DFT results

Compound; System; Method; Remark; Adsorbate-induced VL shift vs. the surface before adsorption [eV]
clean Si(100)-p(2×2) with buckled dimers; reacted trisilylamine (split into H8NSi3 (on Si) and H (on Si)), adsorbed at an areal density of 0.85/nm²; r2SCAN on r2SCAN+rVV10 geometries; other products may be lower; -0.68
α-cristobalite SiO₂(101) surface with 4.9 Si-CH₃ groups per nm²; reacted O2 (turned into CH3O2 (with CH3 from the slab, on Si)), adsorbed at an areal density of 0.61/nm²; r2SCAN on r2SCAN+rVV10 geometries; other products may be lower; 0.01